Within r2SCAN+rVV10, the (100) surface plane of orthorhombic perovskite BaZrS3 is found to have a surface energy of 0.73 J/m².